| crystal | symmetry | case | method | remark | net moment [μB/atom] | experiment |
|---|---|---|---|---|---|---|
| MnRhCl₆ | C2 | parallel spin alignment | HSE06 | - | 0.50 | - |
| CrZn3 | I4/mmm | spins alternating (001) planes | HSE06 | - | 0.00 | - |
| TiMnTe₄ | P-3m1 | (0001) plane strained biaxially by +3%, remaining dimensions unchanged | vdW-DF-cx | - | 0.49 | - |
| Cu2Sb-type MnAlGe | P4/nmm | -1% uniaxial strain along [100] | PBEsol | - | 0.59 | unstrained MnAlGe (Cu2Sb type, P4/nmm): saturation moment per atom = 0.567 μB |
| RbVBr₃ | P6₃/mmc | [1-100] axis strained uniaxially by -1.5% | LDA | - | 0.60 | - |
| MnCo₂Pb | Fm-3m | [001] axis strained uniaxially by -1.5% | r2SCAN | - | 1.38 | - |
| BaMn₂Ge₂ | I4/mmm | AFM stacking of FM (100) layers | vdW-DF2 | - | 0.00 | - |
| Cs₂MoBr₅I | I4mm | (001) in-plane biaxial strain of -2.25% | PBEsol | - | 0.22 | - |
| TiAlSe₃ | Pnma | - | r2SCAN | - | 0.20 | - |
| TiVO₄ | Pmc2₁ | fixed NbVO₄ cell | HSE06 | - | 0.17 | - |
| TaMn₂S₆ | C2/m | AFM stacking of FM (010) layers | r²SCAN+D3(BJ) | - | 0.00 | - |
| Ta₂Mn₃Al | P4/mmm | (110) in-plane biaxial strain of -3.6% | LDA (VWN) | - | 0.23 | - |
| Mn₃Pt₂PdNi₂ | Pmmm | - | LDA | - | 1.55 | - |
| cubic CoO | Fm-3m | - | SOGGA | not the ground state | 1.34 | - |
| Nb₂Re₂STe₇ | P3m1 | - | r²SCAN+rVV10 | doubtful: the cells may be in different spin or electronic states, so their differences needn't come from the stated change | 0.15 | - |
| Mn2PdAuSb2 | P-4m2 | - | PBEsol+SOC | - | 1.50 | - |